Computed values

rev-vdW-DF2 on r²SCAN+rVV10 geometries run on single Cu atom on freestanding pristine monolayer WS2 in the 1H phase (remark: not checked against measurements) finished: barrier to cross the sheet from its landing position = 4.66 eV
RPBE on r²SCAN+rVV10 geometries run on one Ti atom on free-standing monolayer 1H-WSe2 with two neighbouring empty Se columns (remark: not checked against measurements; assumes that the spin changes freely; leaving the opening costs more) finished: barrier to cross the sheet from its landing position = 1.26 eV
RPBE on r²SCAN+rVV10 geometries run on lone Zn atom on a free-standing graphene membrane with a divacancy, 4 of its perimeter carbon atoms being replaced by O (remark: not checked against measurements) finished: barrier to cross the sheet from its landing position = 3.85 eV
rev-vdW-DF2 on r²SCAN+rVV10 geometries run on one zinc atom on an unsupported hexagonal BN monolayer with a 21.8° tilt boundary of five- and seven-membered rings, with N-N bonds (remark: not checked against measurements) finished: penetration barrier from above, relative to the landing site = 3.36 eV, activation energy for passing through the sheet from below, starting from the landing site = 3.31 eV
RPBE on r²SCAN+rVV10 geometries run on single Ta atom on freestanding pristine monolayer MoS2 in the 1H phase (remark: not checked against measurements; a trap on the path costs more to leave) finished: barrier to cross the sheet from its landing position = 2.00 eV
r²SCAN+rVV10 run on Cr adatom on porous free-standing graphene lacking one six-atom ring, the 6 dangling-bond edge atoms each capped by one H (remark: not checked against measurements; assumes that the spin changes freely) finished: barrier to cross the sheet from its landing position = 1.49 eV
RPBE on r²SCAN+rVV10 geometries run on one Cu atom on unsupported 1T-PtSe2 monolayer with one missing Pt atom (remark: not checked against measurements; may not be converged; a trap on the path costs more to leave; from below, a trap on the path costs more to leave; leaving the opening costs more; this method shows no barrier at that structure) finished: penetration barrier from above, relative to the landing site = -0.08 eV
rev-vdW-DF2 on r²SCAN+rVV10 geometries run on individual Ga atom on free-standing graphene with a pore-6 defect (six atoms of one ring removed) and 6 N substitutionals on the rim sites (remark: not checked against measurements; leaving the opening costs more) finished: barrier to cross the sheet from its landing position = 0.05 eV
r²SCAN+rVV10 run on one Rh adatom on free-standing monolayer 1H-MoS2 carrying a columnar O double substitution of S (remark: not checked against measurements) finished: barrier to cross the sheet from its landing position = 3.28 eV
r²SCAN+rVV10 run on one iridium atom on free-standing monolayer 1H-WSe2 with a vacancy of one tungsten and three of its selenium neighbours (cut from the upper face) (remark: not checked against measurements; leaving the opening costs more) finished: penetration barrier from above, relative to the landing site = 0.12 eV, activation energy for passing through the sheet from below, starting from the landing site = 0.11 eV
rev-vdW-DF2 on r²SCAN+rVV10 geometries run on Ag adatom on a free-standing 1H-WS2 monolayer with a nearest-neighbour S divacancy in the top layer (remark: not checked against measurements) finished: penetration barrier from above, relative to the landing site = 5.95 eV, activation energy for passing through the sheet from below, starting from the landing site = 4.58 eV
RPBE on r²SCAN+rVV10 geometries run on single Li atom on unsupported 1H-phase MoTe2 monolayer with one Mo atom removed (remark: not checked against measurements; a trap on the path costs more to leave; assumes that the spin changes freely; leaving the opening costs more) finished: barrier to cross the sheet from its landing position = 0.35 eV